DFT results

GGA-PBE run on GaSe, Ga-site Si in a sheet, biaxial ε∥ = +2%, doping level 1 in 18 (remark: doubtful) finished: net spin moment of the cell = 0.493 μB, largest spin moment on one atom = 0.025 μB
GGA-PBE run on ordered Ge1.5Si1.5N4 (space group Pm, monoclinic), Ge-site Al (site 3 of 3), dopant: Al, 8.33% (remark: doubtful: the moment doesn't fit the electron count, so bands are partly filled on this k-mesh) finished: net spin moment of the cell = 0.648 μB, largest spin moment on one atom = 0.133 μB
GGA-PBEsol run on Li2MnN2 (space group P-3m1, trigonal), N-site C, dopant: C, 12.5% finished: net spin moment of the cell = 11 μB, largest spin moment on one atom = 2.449 μB
r²SCAN run on AgCuPO4 (space group P21/c), neutral Ag-on-P antisite, 28-atom cell finished: net spin moment of the cell = 0.025 μB, largest spin moment on one atom = 0.013 μB
PBEsol+D3(BJ) run on Al2CO (space group P-6m2, hexagonal), C-site P, 1-in-8 replacement finished: net spin moment of the cell = 0.950 μB, largest spin moment on one atom = 0.029 μB
vdW-DF-C09 run on HfZrSi2O8 (space group Cm), V substituting for Si (site 2 of 2), 12.5% V finished: net spin moment of the cell = 1 μB, largest spin moment on one atom = 0.921 μB
GGA-PBEsol run on K3TaO8 (space group I-42m, tetragonal), Ta-site Hf, 1-in-4 replacement finished: net spin moment of the cell = 1 μB, largest spin moment on one atom = 0.083 μB
PBE+D3 run on ordered Cd0.25Zn0.75O (space group R3m, rhombohedral), O-site N (site 4 of 4), dopant: N, 6.25% (remark: doubtful) finished: net spin moment of the cell = 0.328 μB, largest spin moment on one atom = 0.092 μB
PBEsol+D3(BJ) run on LiIO3 (space group P63), neutral Li-on-I antisite, 30-atom cell finished: net spin moment of the cell = 2 μB, largest spin moment on one atom = 0.193 μB
r²SCAN+D3(BJ) run on ordered HfS1.5Se0.5 (space group P3m1, trigonal), S-site Cl (site 3 of 3), 1-in-12 replacement (remark: doubtful: the moment doesn't fit the electron count, so bands are partly filled on this k-mesh) finished: net spin moment of the cell = 0.548 μB, largest spin moment on one atom = 0.067 μB
GGA-PBE run on GdInN2 (space group R-3m, rhombohedral), neutral Gd antisite on the In site, 28-atom supercell finished: net spin moment of the cell = 56 μB, largest spin moment on one atom = 6.763 μB
HSE run on BiSbTe3, Pb substituting for Sb in a sheet, under +3% of biaxial strain in its plane, 25% Pb (remark: doubtful) finished: net spin moment of the cell = 0.499 μB, largest spin moment on one atom = 0.049 μB
HSE run on rhombohedral BaTiO3 (space group R3m), La substituting for Ba, 25% La (remark: doubtful) finished: net spin moment of the cell = 0.000 μB, largest spin moment on one atom = 0.000 μB
PBEsol+D3(BJ) run on InAlO3 (space group R32), Sn substituting for In, 25% Sn (remark: doubtful: the k-mesh, or the interpolation on it, may be too coarse) finished: net spin moment of the cell = 0.093 μB, largest spin moment on one atom = 0.028 μB
HSE run on ordered Cd0.5Zn0.5Te (space group P-4m2, tetragonal), Cd-site Ga, 1-in-8 replacement finished: net spin moment of the cell = 0.999 μB, largest spin moment on one atom = 0.132 μB
GGA-PBE run on Na6Sn2S7 (space group C2/c, monoclinic), Sn-site Al, 1-in-4 replacement finished: net spin moment of the cell = 0.991 μB, largest spin moment on one atom = 0.255 μB